DFT results

Q: What does LAK on r²SCAN geometries give for an O atom (bonded to 2 In and 1 Ga; 3.77 Å from the defect) at an O vacancy (charge 0; the missing O was bonded to 2 In and 1 Ga; nearest metals Ga at 1.8 Å, In at 1.8 Å, In at 2.7 Å, Ga at 2.9 Å and Zn at 3.3 Å) in low-density amorphous InGaZnO<sub>4</sub> (5.53 g/cm³) (remark: such values missed their lab check; a learned potential made the glass)?
A: The quadrupole coupling C_Q of ¹⁷O is 3.51 MHz.